Computed values

[r2SCAN] Ca2MnWN4 (space group Pmn21), at 300 K: median free path of the heat carriers = 61 nm, median vg of heat-carrying phonons = 2.9 km/s, median lifetime of heat-carrying phonons = 18 ps
[r2SCAN] Cu2BeSiS4 (space group I-42m, no. 121): refractive index n⊥ for polarisation normal to c = 2.513, index of refraction for c-polarized light = 2.668